Task: estimate the DFT (r2SCAN) result for Sc2HfAl9 (P4/mmm).
Answer: D(EF) 0.30 per eV per atom

Task: estimate the DFT (r2SCAN) result for SnAu3Pd4 (I4/mmm).
Answer: D(EF) 0.37 per eV per atom

Task: estimate the DFT (r2SCAN) result for ErMn2 (Cmcm).
Answer: D(EF) 0.75 per eV per atom

Q: What does DFT (r2SCAN) give for GaPt4Sr2Sb3 (P-4m2)?
A: The D(EF) is 0.49 per eV per atom.

Q: What does r2SCAN+rVV10 give for Ti2MnTe6 (P-3m1)?
A: The D(EF) is 0.49 per eV per atom.

Q: What does DFT (r2SCAN) give for Ru3DyB2 (P6/mmm)?
A: The D(EF) is 0.59 per eV per atom.

Task: estimate the DFT (r2SCAN) result for PtRh6Ru2 (C2/m).
Answer: D(EF) 1.07 per eV per atom

Task: estimate the DFT (r2SCAN) result for V2NbC (Cmcm).
Answer: D(EF) 0.43 per eV per atom

Task: estimate the DFT (r2SCAN) result for In2Pd5 (Pnma).
Answer: D(EF) 0.25 per eV per atom

Q: What does DFT (r2SCAN) give for MoNb5 (Cmmm)?
A: The D(EF) is 1.20 per eV per atom.

Task: estimate the DFT (r2SCAN) result for RhFeP6 (C2/m).
Answer: D(EF) 0.082 per eV per atom

Q: What does DFT (r2SCAN) give for InPdIrHf (F-43m)?
A: The D(EF) is 0.56 per eV per atom.